[hybrid DFT (HSE06)] α-quartz silicon dioxide [P3₂21], O vacancy (V_O), charge -1, spin 1/2, about C1 symmetry, nucleus: O with 2 Si at 1.61 Å, 3.88 Å from the atom with the most spin (remark: a lower, rearranged state exists): ¹⁷O principal hyperfine coupling constant (smallest in magnitude) = -4.55 MHz, ¹⁷O principal hyperfine coupling constant (middle by magnitude) = -4.60 MHz, ¹⁷O HFC principal value Aii (greatest in magnitude) = -5.96 MHz, A_iso^core(¹⁷O) = 0.15 MHz
[hybrid DFT (HSE06)] α-aluminum oxide, Mg-vacancy pair (Mg_Al–V_O), charge 0, spin 1/2, about C1 symmetry, nucleus: O with 4 Al at 1.85 to 2.00 Å, 1.96 Å from the atom with the most spin: ¹⁷O principal hyperfine coupling constant (smallest in magnitude) = -30.8 MHz, ¹⁷O principal hyperfine coupling constant (middle by magnitude) = -30.9 MHz, ¹⁷O HFC principal value Aii (greatest in magnitude) = -47.7 MHz, A_iso^core(¹⁷O) = 3.85 MHz
[hybrid DFT (HSE06)] monoclinic hafnia, Hf vacancy (V_Hf), charge +1, spin 1/2, about C1 symmetry, nucleus: O with 3 Hf at 2.04 to 2.10 Å, 2.82 Å from the atom with the most spin (remark: a lower, rearranged state exists; the state is in doubt): ¹⁷O principal hyperfine coupling constant (smallest in magnitude) = -1.83 MHz, ¹⁷O principal hyperfine coupling constant (middle by magnitude) = -1.99 MHz, ¹⁷O HFC principal value Aii (greatest in magnitude) = -9.08 MHz, A_iso^core(¹⁷O) = 1.67 MHz
[hybrid DFT (HSE06)] IGZO (InGaZnO₄) [P2/m], O-site N (N_O), Ga and Zn ordered in rows, charge 0, spin 1/2, on the O site with 2 Ga and 2 Zn at a mean 2.03 Å, about Cs symmetry, nucleus: O with 2 Ga at 1.88 to 2.20 Å and 2 Zn at 1.97 to 1.98 Å, 2.77 Å from the atom with the most spin, mean of 2 alike: ¹⁷O principal hyperfine coupling constant (smallest in magnitude) = -9.02 MHz, ¹⁷O principal hyperfine coupling constant (middle by magnitude) = -9.19 MHz, ¹⁷O HFC principal value Aii (greatest in magnitude) = -27.1 MHz, A_iso^core(¹⁷O) = 4.62 MHz
[hybrid DFT (HSE06)] c-indium(III) oxide, In-site Zn (Zn_In), charge 0, spin 1/2, on the In site with 6 O at a mean 2.19 Å, about C2 symmetry, nucleus: O with 4 In at 2.18 to 2.26 Å, 2.92 Å from the atom with the most spin, mean of 2 alike (remark: a lower, rearranged state exists): ¹⁷O principal hyperfine coupling constant (smallest in magnitude) = 3.75 MHz, ¹⁷O principal hyperfine coupling constant (middle by magnitude) = 3.85 MHz, ¹⁷O HFC principal value Aii (greatest in magnitude) = -10.3 MHz, A_iso^core(¹⁷O) = 3.96 MHz